- Ru-Pt-Ag-Al compound RuPtAg2Al8 [C2]: PET-OMat-S (machine-learned potential) bulk elastic modulus 106 GPa
- InAlGe (indium aluminum germanide) [P6_3/mmc]: PET-OMat-S (machine-learned potential) (remark: doubtful: it relaxed to a cell whose proportions differ from the given one's by over 8%) bulk elastic modulus 37 GPa